PET-MAD-S 1.6 (machine-learned potential) gives V5Si (space group No. 65) an enthalpy of formation of -0.27 eV/atom. HSEsol gives MgHf3ZrZn (space group No. 139) an electronic density of states near the Fermi level (within about 0.4 eV) of 0.559 states/eV per atom.